Crystal; Space group; Method; Formation energy [eV per atom]
Y2PtAl; Amm2; PBEsol; -0.8